Simulation summary

* a-InGaZnO4 (cooling rate 3 K/ps), In atom (bonded to 6 O; 3.70 Å from the defect) at an O vacancy holding two H (charge +2; as one H on metal and a hydroxyl; the missing O was bonded to 2 In and 1 Ga; nearest metals Ga at 1.9 Å, In at 2.0 Å, In at 2.3 Å, Ga at 3.3 Å and Zn at 3.6 Å): LAK on r²SCAN geometries (remark: such values missed their lab check, which had only other elements; a learned potential made the glass; the sign means little, as η is near 1) nuclear quadrupole interaction constant C_Q(¹¹⁵In) 237 MHz